Ba2SrMoO6 (P21/c) | r²SCANh | computed least direct gap 3.53 eV | density 5.87 g/cm³ | energy above competing phases -16 meV/atom
monoclinic lithium strontium calcium fluoride (Li2SrCaF6) (P2_1/m) | HSE | computed least direct gap 10.10 eV